- F<sub>8</sub>Ni<sub>2</sub>Pt in C2/m, #12, (001) surface plane, film thickness 4.2 Å: DFT (r2SCAN) (remark: not the ground state) surface energy per unit area 0.27 J m-2
- Cd<sub>3</sub>STe<sub>2</sub> in P3m1, #156, (11-20) surface plane, film thickness 4.4 Å: r2SCAN+D3(BJ)-ATM surface energy per unit area 0.31 J m-2